Simulation summary

anisotropic Eliashberg theory in PBEsol gives Ti<sub>2</sub>NbIn [P4/mmm, #123] a T<sub>c</sub> obtained by solving the anisotropic Eliashberg equations of 2.9 K.